* reaction Ga(NH2)(g) → Ga(g) + NH2(g): B2GP-PLYP-D3(BJ)//ωB97X-D3(BJ) (remark: not checked against measurements) BDE(0 K) 3.69 eV
* Ta [Im-3m, #229], isolated [111] wire in vacuum, 1.73 nm in diameter,, longitudinal transport at 300 K, 37 atoms per period: RPBE on rescaled r2SCAN geometries (remark: not checked against measurements; functionals differ widely on its moments; its moments gain little, and may vanish with more k-points; the k-mesh may miscount a channel) ballistic conductance Gb 23.5 G₀, ballistic conductance per unit cross-sectional area 0.763 ×10¹⁵ S/m², specific ballistic conductance (G/A) divided by its bulk value 0.451, conductivity relative to bulk at the same constant relaxation time 0.264
* amorphous In-Ga-Zn oxide (In:Ga:Zn = 1:1:2), O atom (bonded to 3 In and 1 Zn at 1.97 to 2.31 Å), defect-free, quenched sample 5: LAK on r2SCAN geometries (remark: such values missed their lab check; a learned potential made the glass) ¹⁷O quadrupole coupling constant (C_Q) -2.07 MHz
* clean Ir(111), C atom (in C6H18N3Sn; bonded to 3 H and N; one of 6 alike) of reacted Sn(NMe2)4 (split into C6H18N3Sn (on Ir) and C2H6N (on Ir)), surface concentration Γ = 0.98 nm⁻²: PBEsol ΔSCF on r2SCAN+rVV10 geometries (remark: not checked against measurements; other products may be lower) Fermi-referenced carbon 1s binding energy plus the adsorbate-free surface's work function, minus the 1s binding energy of carbon bonded to 3 H and N in gaseous Sn(NMe2)4 -0.07 eV
* elementary step Rh(C2H5)F* → RhF* + C2H5* on RhAl(110) with mixed Al/Rh termination: r2SCAN+rVV10//rev-vdW-DF2 (remark: the same calculation in rev-vdW-DF2 missed its lab check; further bonds break past the saddle) ETS − EIS, with the adsorbed reactant as initial state 0.91 eV
* wurtzite BeO [P6_3mc, #186], O vacancy, charge +2, atom: Be with 3 O at 1.54 to 1.55 Å, 2.1 Å from the defect: PBEsol ΔSCF on r2SCAN geometries (remark: such values missed their lab check, which had only other elements) Be 1s core-level binding energy shift from the defect-free crystal 1.81 eV
* amorphous InGaO_x (In/Ga = 3/1), O atom (neighbours In at 2.07 Å (which has 5 O), In at 2.10 Å (5 O), In at 2.43 Å (6 O), In at 2.43 Å (6 O)), pristine structure from quench run 3, 1 eV line broadening, absolute energy scale set by the measured peak of ZnO: LAK with a full core hole on r2SCAN geometries (remark: not checked against measurements; a learned potential made the glass) O K-edge XANES peak height (absolute cross section, peak 1 of 3) 1.15 Mb, X-ray absorption cross-section σ at the 2nd of 3 O K-edge peaks 0.60 Mb, σ_peak (O K-edge XAS, peak 3 of 3) 0.37 Mb
* hydroxylated α-Al2O3(0001), with 15.3 bridging OH per nm², band of the O-C stretch of CH3 bonded to O (the lower in wavenumber of 2 such; 2 modes per cell) at the reacting site after the step O-H* + Hf(OMe)4 → O-Hf(OMe)3* + MeOH, 1.4 nm² cell: rev-vdW-DF2 (remark: the product may have lower forms) mean internuclear distance r of the bonds taking part in the stretch 1.411 Å
* O3 adsorbed on amorphous SiO2 with 4.1 F per nm², undissociated, 0.69 molecules/nm²: r2SCAN+rVV10 (remark: one small patch, and a learned potential made the glass; the surface is metastable, as it has a lower form) net QTAIM charge of the adsorbate -0.02 e, ΔE_vac on adsorption -0.06 eV
* interstitial O near the a-HfO2/a-InGaZn4O7 interface, 0.5 Å into the amorphous InGaZn4O7 from interface 1, bonded to 1 Ga + 1 Hf + 1 O at charge 0, bonded to 1 Ga + 1 Hf + 2 Zn at charge -2: DFT-r2SCAN (remark: one site in one model; shallow levels aren't counted) most stable defect charge state with the Fermi energy at the amorphous InGaZn4O7 valence-band edge 0.00 e, q at EF = E_CBM of amorphous InGaZn4O7 -2 e
* formation of SI2⁺ by gas-phase elimination of atomic O from the rearranged molecular ion SOI2⁺: ωB97M-V//ωB97X-D3(BJ) (remark: not checked against measurements) energy of dissociation at 0 K 3.18 eV
* amorphous InGaZnO4 of low density (5.24 g/cm³), Ga atom (bonded to 4 O; 3.85 Å from the defect) at an O vacancy (charge +2; the missing O was bonded to 2 Ga and 1 Zn; nearest metals Zn at 2.3 Å, Ga at 2.5 Å, Ga at 2.7 Å, In at 3.3 Å and Ga at 3.8 Å): HSE06 on r2SCAN geometries (remark: such values missed their lab check; a learned potential made the glass; includes a lasting rearrangement of the glass; the sign means little, as η is near 1) C_Q (e²qQ/h) of ⁷¹Ga -13.1 MHz
* butanal adsorbed on diamond(100)-(2×1), with one H on each dimer atom, undissociated, 0.99 molecules/nm²: RPBE-D3//r2SCAN+rVV10 (remark: not checked against measurements) adsorption energy (negative if bound) -0.39 eV
* monoclinic ZrO2, Rh atom occupying a Zr lattice site, net spin moment: 0 μB for charge -1, 1 μB for charge -2: DFT-r2SCAN (remark: one charge is never the lowest (negative U); such values missed their lab check) energy released on relaxing charge state -1 from the equilibrium geometry of charge state -2 to its own 1.32 eV, Huang–Rhys factor for lattice relaxation after the charge-state change -2 → -1, evaluated in charge state -1 32, effective vibrational energy ħΩ of the charge -1 state along the -1/-2 configuration coordinate 36 meV, energy released on relaxing charge state -2 from the equilibrium geometry of charge state -1 to its own 0.97 eV, Huang–Rhys factor for lattice relaxation after the charge-state change -1 → -2, evaluated in charge state -2 28, effective vibrational energy ħΩ of the charge -2 state along the -1/-2 configuration coordinate 28 meV
* HF attack on a SiH(GeH3)F-GeH3 cluster representing SiGe with Si–Ge bond rupture in aqueous medium, 3 additional explicit water molecules, 1 M etchant, associative mechanism: ωB97M-V/C-PCM//B3LYP-D4 (remark: this method missed its lab check) relative Gibbs energy of the pre-reactive complex (25 °C, separated reactants as zero) 31.3 kJ mol⁻¹, Gibbs free energy of the first transition state (Si-F bond formation and H transfer) relative to the separated reactants at 25 °C 39.1 kJ mol⁻¹, free energy of intermediate 1 (adduct) at 25 °C with respect to the separated reactants 41.3 kJ mol⁻¹, relative free energy of TS2 at 25 °C (Si-Ge cleavage, separated reactants taken as zero) 89.0 kJ mol⁻¹, free energy of intermediate 2, with the bond cleaved and a new group on the centre, relative to the isolated reactants at 25 °C 69.8 kJ mol⁻¹, relative Gibbs energy of the third transition state (hydrogen transfer, 25 °C, separated reactants = 0) 100.6 kJ mol⁻¹
* NiAs-type NbS, at the r2SCAN equilibrium geometry: DFT-r2SCAN (remark: the lattice has imaginary phonons at 295 K in one or more functionals) specific Sharvin conductance, (0001) plane 0.908 ×10¹⁵ S/m², specific Sharvin conductance, (10-10) plane 0.971 ×10¹⁵ S/m², specific Sharvin conductance, (11-20) plane 0.969 ×10¹⁵ S/m², specific Sharvin conductance, (10-11) plane 0.964 ×10¹⁵ S/m²
* In-Ga-Zn oxide (amorphous, 1:1:4 metal atomic ratio), Ga atom (bonded to 4 O; 3.93 Å from the defect) at an O vacancy (charge 0; the missing O was bonded to 1 In, 1 Ga and 1 Zn; nearest metals In at 1.1 Å, Zn at 1.8 Å, Ga at 2.9 Å, Zn at 3.1 Å and Zn at 3.3 Å): LAK on r2SCAN geometries (remark: such values missed their lab check; a learned potential made the glass) C_Q (e²qQ/h) of ⁷¹Ga -15.0 MHz
* free-standing wurtzite (P6_3mc) AlN(11-20) slab with 10 cation layers, uncapped, biaxial strain: -2%: r2SCAN+rVV10 (remark: not checked against measurements) bond length averaged over cation layer 1 as counted from each of the two surfaces 1.804 Å, bond length averaged over cation layer 2 as counted from each of the two surfaces 1.870 Å, bond length averaged over cation layer 3 as counted from each of the two surfaces 1.876 Å, bond length averaged over cation layer 4 as counted from each of the two surfaces 1.872 Å, bond length averaged over cation layer 5 as counted from each of the two surfaces 1.872 Å
* TiN, Ni atom occupying a Ti lattice site: DFT-PBEsol (remark: not checked against measurements) formation energy change ΔE_form for a -1.5% hydrostatic change in cell volume 19 meV, formation energy change ΔE_form for a +1.5% hydrostatic change in cell volume -24 meV, strain-induced change in formation energy, (001) biaxial strain of -2% -48 meV, formation energy change ΔE_form (uniaxial stress ∥ [100], -1% strain) -4 meV, formation energy change ΔE_form (uniaxial stress ∥ [100], +1% strain) -21 meV
* TaCoSi [Pnma], r2SCAN structure, axes b < a < c: PBEsol + Boltzmann transport with a constant mean free path (remark: not checked against measurements) transverse orbital magnetoresistance Δρ/ρ at Bλ = 100 T nm (averaged over three axes) 2.6 %, transverse orbital magnetoresistance Δρ/ρ at Bλ = 1000 T nm (averaged over three axes) 88 %, relative resistivity change from orbital motion in a longitudinal magnetic field, averaged over three axes at Bℓ = 100 T nm 0.95 %, relative resistivity change from orbital motion in a longitudinal magnetic field, averaged over three axes at Bℓ = 1000 T nm 20 %
* 4H-SiC [P6_3mc, #186], F atom occupying a C lattice site, 4H polytype, charge 0, spin 1/2, on the quasi-cubic site of C, about Cs symmetry, nucleus: Si with 4 C at 1.88 to 1.89 Å, 2.87 Å from the atom with the most spin, mean of 2 alike: r2SCAN on HSE06 geometries Voronoi atomic spin population ρ 0.007 electrons
* In-Ga-Zn oxide (amorphous, 1:3:2 metal atomic ratio), O atom (bonded to 2 Ga and 1 Zn; to 1 Ga and 2 Zn without the defect; 2.02 Å from the defect) at an O vacancy (charge 0; the missing O was bonded to 3 Ga; nearest metals Ga at 1.4 Å, Ga at 1.7 Å, Ga at 1.9 Å, Zn at 3.5 Å and Zn at 3.5 Å): HSE06 on r2SCAN geometries (remark: such values missed their lab check; a learned potential made the glass) ¹⁷O quadrupole coupling constant (C_Q) 6.20 MHz
* surface decomposition of Ru(CH2CHCHCH2)* to Ru* + CH2CHCHCH2* over Ru(10-15): RPBE//rev-vdW-DF2 (remark: this method puts whole depositions too far uphill) reaction energy with each species adsorbed separately -0.21 eV
* alpha-MoGe2, at the r2SCAN equilibrium geometry, lattice constants ordered b < a < c: DFT-r2SCAN specific Sharvin conductance, (111) plane 0.0792 ×10¹⁵ S/m²
* TiO2 (rutile phase, 8-f.u. supercell, 4 Ti replaced with Ce), one quasi-random cell, stress-free, space group P1, the ideal rutile cell's axes a ≤ b, single domain at 0 K and fixed strain: DFT-PBEsol (remark: the same calculation in r2SCAN+rVV10 missed its lab check; the rutile cell is partly reconstructed; the cell is polar, so this may be a frozen ferroelectric's response; undoped rutile TiO2 comes out much too soft) large-signal permittivity along c over ±1 MV/cm 40.5, induced polarization P_ind at E = 1 MV/cm (along c, stiffer polarity) 3.46 μC cm⁻², electrostatic energy density stored under a c-axis field of 1 MV/cm in the stiffer sense 1.72 J/cm³, change in c-axis polarization on applying 1 MV/cm along c with the softer polarity 3.54 μC cm⁻², volumetric energy density stored on charging to 1 MV/cm along c with the softer bias polarity 1.77 J/cm³
* clean Co(0001), Si atom (in C3H9Si; bonded to 3 C, and to 3 Co of the surface) of reacted SiHMe3 (split into C3H9Si (on Co) and H (on Co)), surface concentration Γ = 1.19 nm⁻²: r2SCAN ΔSCF on r2SCAN+rVV10 geometries (remark: not checked against measurements; other products may be lower) core-level Si 2p3/2 binding-energy shift (relative to Si bonded to H and 3 C in gaseous SiHMe3, after adding the adsorbate-free surface's work function) -1.58 eV, initial-state part of the Si 2p3/2 shift (relative to Si bonded to H and 3 C in gaseous SiHMe3, after adding the adsorbate-free surface's work function) 1.31 eV, final-state (screening) part of the Si 2p3/2 shift (relative to Si bonded to H and 3 C in gaseous SiHMe3, after adding the adsorbate-free surface's work function) -2.89 eV
* LaF3(0001), reaction LaCl* + F* + SiCl4(g) → LaCl2* + SiFCl3(g) at a top La atom (originally bonded to 9 F), 1.33 nm² cell: RPBE//r2SCAN+rVV10 (remark: not checked against measurements) ligand-uptake reaction energy -0.35 eV
* r-TiO2 (rutile phase), (111)-oriented film under +1% biaxial strain, space group C2: DFT-PBEsol (remark: not checked against measurements) strain-induced energy change ΔE from the zero-stress state 6.8 meV per formula unit, average in-plane normal stress (positive in tension) 3.4 GPa
* amorphous Si3N4 surface with 4.3 NH2 nm⁻² and 4.3 NH nm⁻², (benzene)(1,3-cyclohexadiene)ruthenium adsorbed on a full inhibitor layer of acetic acid (bound by AcOH + NH2* → C2H3O2* + NH3; 4.3 per nm²), less one molecule per cell,, lateral cell area: 1.16 nm²: r2SCAN+rVV10 (remark: one patch of a glass that a learned potential made; the slab has a lower form) nearest-neighbor distance from the molecule's Ru to inhibitor H 2.99 Å, z-position of the precursor Ru relative to the top heavy atom of the undisturbed layer 1.1 Å, adsorbate net charge from Bader analysis 0.02 e
* wurtzite CdSe [P6_3mc, #186], N at an interstitial site: r2SCAN+rVV10 with HSE06 band edges (remark: a lower state may be missing; spin-orbit coupling matters here, and is left out) trap level Et − Ev (+1/0) 0.88 eV, donor ionization energy (+1/0) 0.70 eV
* the reaction SiHCH3* → SiCH3* + H* on Si-terminated tetragonal WSi2(112): rev-vdW-DF2 (remark: not checked against measurements) reaction energy with each species adsorbed separately -0.24 eV
* gas-phase dissociative electron attachment e⁻ + AlMe2(NEt2) → AlMe2 + NEt2⁻: r2SCAN-D4//ωB97X-D3(BJ) (remark: not checked against measurements) 0 K thermochemical threshold energy 3.12 eV